Formula	Space group	System	Method	Remark	Result	measured
stannite CdCu2SnTe4	-	I-for-Te substitution, 1 in 16	HSE06	-	theoretical widest gap near the Fermi level 0.357 eV; theoretical gap between filled and empty levels 0.000 eV	-
Rh3NiB2	C2/m	(100) surface, 10.9 Å film	N12	-	theoretical band gap 0.00 eV	-
karrooite (magnesium dititanate)	-	-	r2SCAN0	-	theoretical widest gap near the Fermi level 5.648 eV; theoretical gap between filled and empty levels 5.648 eV	band gap 3.4 eV (pseudobrookite)
Y2ZrP3	I4/mmm	(100) surface, 3.9 Å film	vdW-DF3-opt1	doubtful: it includes the strain energy of another functional's geometry	surface energy 1.52 J/m2	-